Simulation summary

wurtzite OZn, Ir(Zn), charge +1, spin 1, about Cs symmetry, nucleus: Zn with 4 O at 1.95 to 1.96 Å, 3.4 Å from the atom with the most spin, mean of 2 alike by r²SCAN on HSE06 geometries (remark: the isotropic part lacks core polarization) → ⁶⁷Zn isotropic hyperfine interaction A_iso 6.40 MHz, ⁶⁷Zn anisotropic hyperfine constant b (A∥ = a + 2b) 0.72 MHz
zinc-blende GaP in F-43m, Zn on Ga's site next to a vacancy of P, charge +1, spin 1/2, about C3v symmetry, nucleus: Zn with 3 P at 2.30 Å, part of the defect, 4.32 Å from the atom with the most spin by HSE06 (remark: this charge is never the stable one; the isotropic part lacks core polarization) → ⁶⁷Zn isotropic hyperfine interaction A_iso 1.90 MHz, ⁶⁷Zn anisotropic hyperfine constant b (A∥ = a + 2b) 1.08 MHz